DFT results

## Cu (Fm-3m, no. 225), substitutional Ar on the Cu site at the 1/2⟨110⟩ 60° dislocation, b = 1/2⟨110⟩, line direction ⟨110⟩, slip plane (111), defect spacing of 7.6 Å along the line
r2SCAN on PBEsol geometries results
remark: this method missed its lab check
E<sub>b</sub> to the dislocation, positive if attractive: 0.84 eV

## SiC (F-43m), interstitial H at the Si core of the Lomer edge dislocation, Burgers vector 1/2⟨110⟩, line along ⟨110⟩, glide plane (001), core structure: 5/7 ring, one defect per 12.3 Å of line
HSE06 on r2SCAN geometries results
remark: the same calculation in r2SCAN missed its lab check in Si; the crystal between the cell's cores is strongly sheared
dislocation binding energy for a Fermi level 0.34 eV above the valence band maximum, positive if attractive: 2.21 eV
dislocation binding energy for a Fermi level 2.18 eV above the valence band maximum, positive if attractive: 1.62 eV